Computed values

A (11-21)-oriented surface of Au₂InBi₂ (P6₃/mmc) was studied in r²SCAN+rVV10, where its surface energy equals 0.6 J/m². A (110)-oriented surface of Rb₂KHgInTeS₃ (P2₁/c) was studied in r2SCAN, where its surface energy equals 0.2 J/m². Within r2SCAN, the (201) surface of PtGe3O8 (C2/m) is found to have a surface energy of 1.4 J/m². Within r2SCAN, a (30-34)-oriented surface of Sr₆RhCu₅As₆ (P-62m) is found to have a surface energy of 0.9 J/m².